Computed values

- Pb2 S1 Se2 Sn1 (P-3m1): PBE0 calculated band gap E_g 0.96 eV
- CaMg2Pt3 intermetallic (P4/mmm), at the lattice parameters of CaMg2Au3: r2SCAN meta-GGA calculated band gap E_g 0.00 eV